Simulation summary

HSE06 run on L11 PtCu [R-3m], Pb substituting for Pt, 1 in 16 finished: density of electronic states g(E) within roughly 0.4 eV on either side of the Fermi level = 0.348 states/eV per atom
r²SCAN+SOC run on Zr5C3N2 [C2/m, monoclinic], substitutional titanium impurity at the zirconium site (site 3 of 3), 1 out of 15 (remark: doubtful: it includes the strain energy of another functional's geometry) finished: substitutional energy = 0.6 eV
SevenNet-l3i5 (machine-learned potential) run on SrTiSn3 [P6_3/mmc, hexagonal] finished: Hill-averaged shear modulus G_H = 15.08 GPa, aggregate Young's modulus Y (VRH) = 40.93 GPa, elastic constant C11 = 74.10 GPa, elastic constant C12 = 43.36 GPa, elastic constant C13 = 33.35 GPa, elastic constant C33 = 64.62 GPa
r2SCAN run on pyrite-type palladium diselenide, (001) surface plane, 12.5 Å thick layer (remark: doubtful) finished: density of electronic states g(E) within roughly 0.2 eV on either side of the Fermi level = 0.456 states/eV per atom